Computed values

an O vacancy with added N near the interface of amorphous Al2O3 on amorphous InGa3Zn2O8, 2.6 Å into the amorphous InGa3Zn2O8 from interface 1
functional: HSE06
remark: one site in one model
total spin moment in charge state +1: 0.00 Bohr magnetons
closest-neighbor bond length of the N atom, to O, charge state +1: 1.477 Å
IAO-based partial atomic charge on N at total charge +1: -0.81 e

dissociative electron attachment to gas-phase GeH2Br yielding H⁻ and GeHBr
functional: PBE0-D3(BJ)//ωB97X-D3(BJ)
remark: not checked against measurements
minimum energy thermochemically required for the reaction at 0 K: 1.33 eV

molecular N2 interstitial defect in a-In2O3, relative to N2 gas with EF at the conduction band minimum, for a void-adjacent site whose q = 0 configuration is N2 bound end-on to In at 2.60 Å, distal N not metal-bound
functional: HSE06 (relaxed in HSE06)
remark: a learned potential made the glass; not checked against measurements; without dispersion; one site in one model
formation energy of the defect in the 0 charge state: 1.78 eV

Mg/Hf co-substituted GaN in the layered hexagonal phase, kept flat, with cation-site fractions of 4.17% and 4.17%, respectively, zero external stress, random alloy modelled by one Ga44Mg2Hf2N48 SQS
functional: r2SCAN+rVV10
crystal volume per cation-sublattice site: 22.46 Å³
axial ratio: 1.405

α-cristobalite SiO2(101) with 4.9 single silanols per nm², reaction O-Hf(C5H5)(NMe2)2* + H2O → O-Hf(NMe2)2(OH)* + CpH (co-reactant's ligand exchange; following O-H* + HfCp(NMe2)3 → O-Hf(C5H5)(NMe2)2* + HNMe2; the grafted Hf is bonded to one O of the surface), 1.63 nm² cell
functional: transition-state theory on rev-vdW-DF2//r2SCAN+rVV10
remark: r2SCAN+rVV10 missed its lab check on barriers; a higher saddle may lie on the way
lg(r/s⁻¹) per free surface site, gas → TS, 1 Torr, 100 °C: -0.5
lg(r/s⁻¹) per free surface site, gas → TS, 1 Torr, 200 °C: 0.1
lg(r/s⁻¹) per free surface site, gas → TS, 1 Torr, 300 °C: 0.5
lg(r/s⁻¹) per free surface site, gas → TS, 1 Torr, 400 °C: 0.8
log₁₀ of the first-order rate constant for reaction from the adsorbed state, in s⁻¹, at 100 °C: 1.6
log₁₀ of the first-order rate constant for reaction from the adsorbed state, in s⁻¹, at 200 °C: 4.1

SrTiO3 (perovskite, 8 f.u.) with 1 Zn-for-Ti and 2 Ta-for-Ti substitutions, space group P1, fully optimized lattice, most stable atomic arrangement found
functional: r2SCAN+rVV10
remark: not checked against measurements; its symmetry isn't settled
effective coordination number of Ti: 5.7
largest titanium shift from the ideal position: 0.11 Å
average Ta bond length: 1.979 Å
shortest Ta–ligand distance: 1.922 Å
effective coordination number of Ta: 6
largest tantalum shift from the ideal position: 0.03 Å

tetragonal (P42/nmc) Hf0.5Zr0.5O2 with Ce on 6.25% of the cation sites, stress-free, one quasi-random Hf15Zr15Ce2O64 cell
functional: HSE06 on r2SCAN+rVV10 geometries
remark: not checked against measurements
calculated Eg (counting any defect levels): 4.28 eV

bare W(110), ordered monolayer of the thiol C7H8S (R-SH → RS* + ½ H2, R = benzyl), 4.72 molecules per nm², 2 per cell
functional: r2SCAN+rVV10 on rev-vdW-DF2 geometries
remark: not checked against measurements
grafting energy per molecule from the vapour onto the ungrafted surface (favourable when negative): -2.95 eV
bare-substrate work function: 5.02 eV

an interstitial O2 molecule in amorphous Ga-Zn oxide (Ga:Zn = 1:1), at a site beside a void where it rests at charge 0 as a triplet O2 molecule, with O bonded to Zn at 2.46 Å, and O bonded to no metal, Fermi level at the conduction band minimum, against O2 gas
functional: r²SCAN
remark: a learned potential made the glass; not checked against measurements, and a related check on crystals missed; without dispersion; one site in one model
formation energy of the defect in the 0 charge state: 0.40 eV
formation energy of the defect in the -1 charge state: 0.04 eV
formation energy of the defect in the -2 charge state: -0.72 eV

Si, point defect V_Si, charge -1, spin 1/2, about C2v symmetry, nucleus: Si with 4 Si at 2.36 to 2.38 Å, 4.05 Å from the atom with the most spin, mean of 2 alike
functional: r2SCAN on HSE06 geometries
remark: not the lowest state that a search found; the ground state is unsure; rough, as it's sensitive to the k-mesh; the isotropic part lacks core polarization
isotropic hyperfine constant a(²⁹Si): -25.6 MHz
²⁹Si anisotropic hyperfine parameter b (with A∥ = a + 2b): -3.88 MHz

gaseous Hf(MeCp)(OiPr)3
functional: PBE0-D3(BJ)
shortest Hf-C distance, centre to ligand: 2.507 Å
maximum Hf-C distance between the central atom and its ligands: 2.542 Å
Hf-O bond length (central atom to ligand): 1.923 Å
IAO partial charge of the central Hf atom: 1.47 e
QTAIM charge on the central Hf: 2.56 e

two-atom system of uncharged Sc and Ta in free space, lowest-lying state found, classical elastic scattering, repulsive part of the interaction, vs. relative kinetic energy
functional: scalar-relativistic r2SCAN
remark: not checked against measurements
transport cross-section σtr at E = 100 eV: 4.09 Å²
transport cross-section σtr at E = 300 eV: 2.60 Å²
transport cross-section σtr at E = 1000 eV: 1.46 Å²
transport cross-section σtr at E = 3000 eV: 0.770 Å²

gaseous Sb(OMe), name: methoxoantimony
functional: ωB97M-V//ωB97X-D3(BJ)
Sb(5p) character of the hole left by vertical ionisation: 84 %
O(2p) character of the hole left by vertical ionisation: 13 %
hole-orbital RMS radius (vertical ionisation): 1.8 Å

hydroxylated anatase TiO2(001), with 4.7 terminal OH per nm², surface O atom (bonded to H and 2 Ti, and to Ti of the adsorbate; 1.2 Å below the adsorbate-free surface's top heavy atom) beside the adsorbed product of the step O-Ti(OiPr)3* + H2O → O-Ti(OH)(OiPr)2* + iPrOH (earlier: Ti(OiPr)4 binds at O-H and loses OiPr as iPrOH), coverage 0.78 per nm²
functional: PBEsol ΔSCF on r2SCAN+rVV10 geometries
remark: its lab check passed, but had no case like this; the real surface's full reconstruction is left out; the product may have lower forms
O 1s BE (vs. E_vac of the adsorbate-free surface, one-point calibration to experiment): 537.10 eV
O 1s binding energy shift relative to the substrate peak: 1.42 eV

[Co(C3H10N2)(H2O)4]2+ cation in aqueous media, octahedral, quartet, ligand bound by 2 amine N; ligand, in any protonation state: 1,3-diaminopropane
functional: B3LYP-D4/C-PCM with 12 explicit outer waters
mean coordination bond length ⟨Co–N(amine)⟩: 2.131 Å
d_avg(Co–OH₂): 2.179 Å
number of hydrogen bonds donated to outer-sphere water molecules: 9
number of HOH···solute hydrogen bonds from the outer waters: 3

Cl substituting for Al at the metastable form of the coincidence interface of NiAl(110) with N-terminated wurtzite AlN(000-1), solute occupying an Al site 1.7 Å from the interface plane, one per 0.93 nm², surface cells matched 8:11, rotated by 12.4°, AlN strained 3.7% and -2.7%
functional: r²SCAN
remark: not checked against measurements; an idealized interface, with no sites tried inside the AlN; the clean interface may be only metastable; the solute relaxes over 1 Å off that site
segregation energy E_seg (zero: solute substituting in bulk NiAl, negative: bound): -2.06 eV

multilayer WSe2 (N = 4 layers) in AbA/BcB/CaC/AbA registry, stacking listed bottom to top, anions in uppercase, symmetric dual-gate doping, electronic temperature 300 K, fixed atomic positions
functional: rev-vdW-DF2 with spin-orbit coupling
remark: not checked against measurements
proportion of carriers residing in layer 3 from the bottom for a total sheet hole density of 1×10¹³ cm⁻²: 0.27
proportion of carriers residing in layer 4 from the bottom for a total sheet hole density of 1×10¹³ cm⁻²: 0.46
proportion of carriers residing in layer 1 from the bottom for a total sheet hole density of 0.3×10¹³ cm⁻²: 0.03
proportion of carriers residing in layer 2 from the bottom for a total sheet hole density of 0.3×10¹³ cm⁻²: 0.15
proportion of carriers residing in layer 3 from the bottom for a total sheet hole density of 0.3×10¹³ cm⁻²: 0.28
proportion of carriers residing in layer 4 from the bottom for a total sheet hole density of 0.3×10¹³ cm⁻²: 0.54

low-density amorphous InGaZnO4 (4.75 g/cm³), O atom (neighbours Zn at 1.86 Å (which has 3 O), Zn at 1.93 Å (4 O), In at 2.05 Å (5 O)), pristine structure from quench run 1
functional: r2SCAN ΔSCF
remark: not checked against measurements; a learned potential made the glass
O 1s XPS binding energy shift vs. the mean over O atoms in the defect-free film: -0.14 eV

H12Si108 model of a-Si:H with 10% H, one N2 molecule, site of lowest insertion energy in one supercell, nearest atom of the unperturbed glass 2.48 Å from its center, tightest contact N–H 2.52 Å, thermal motion neglected
functional: r2SCAN+rVV10
remark: a learned potential made the glass; for the intact gas, which may also react with the glass
q_Bader(molecule): -0.06 e
bond length r of the molecule: 1.114 Å
maximum atomic displacement of the glass: 0.16 Å
strain energy of the glass network: 0.03 eV

a-In-Ga-O (In:Ga = 2:1) containing an O_i defect, peroxide site, bond lengths at q = 0: O(1)–Ga 1.88 Å, O(1)–In 2.39 Å, O(2)–Ga 1.90 Å, O(2)–In 2.23 Å
functional: r²SCAN
remark: a learned potential made the glass; not checked against measurements, and a related check on crystals missed; the RPA puts such levels lower in energy; one site in one model
charge-state transition level (0/2-) under the CBM: 0.61 eV

amorphous In-Ga-Zn oxide (In:Ga:Zn = 3:1:2), In atom (neighbours O at 2.12, 2.23, 2.25, 2.25 and 2.32 Å; H at 1.78 Å; nearest metal Zn at 3.06 Å; 1.78 Å from the defect) at interstitial H (charge -1; as H on metal; nearest metals In at 1.8 Å, In at 2.0 Å, In at 2.8 Å, In at 3.0 Å and In at 3.4 Å)
functional: LAK on r2SCAN geometries
remark: such values missed their lab check, which had only other elements; a learned potential made the glass; usually not the lowest form at this charge; includes a lasting rearrangement of the glass
nuclear quadrupole interaction constant C_Q(¹¹⁵In): -281 MHz
asymmetry parameter of the nuclear quadrupole interaction: 0.42

amorphous indium gallium zinc oxide with an atomic ratio of In:Ga:Zn = 1:4:1, O vacancy (charge +1; the missing O was bonded to 1 Ga and 2 Zn; nearest metals Ga at 1.8 Å, Zn at 2.0 Å, Zn at 2.3 Å, Ga at 3.2 Å and Ga at 3.5 Å)
functional: LAK on r2SCAN geometries
remark: not checked against measurements; a learned potential made the glass; this form is never the stable one in HSE06
rms EPR linewidth ΔB_rms (whole pattern, In, Ga and H hyperfine structure): 80.1 mT
standard deviation of the full EPR spectrum due to In, Ga and H hyperfine splittings excluding the largest-contributing nucleus: 18.2 mT
spin participation ratio (as a fraction of a cell of about 170 atoms): 0.039

splitting of an adsorbed H2 molecule into 2 H adatoms on F-precovered Mo(110), F coverage 10.7 nm⁻², in-plane cell area 1.12 nm²
functional: rev-vdW-DF2
remark: not checked against measurements; an adsorbed state may be short-lived; the layer has a lower arrangement that the search missed
ΔE_rxn (species adsorbed separately): -0.84 eV

Cu substituting for Al at the (211) twin boundary in θ-CuAl2, 1.36 solute atoms per nm²
functional: RPBE
remark: not checked against measurements; may include another fault beside the boundary
segregation energy from the same sort of site in bulk CuAl2 (negative if bound) at the most stable site: -0.43 eV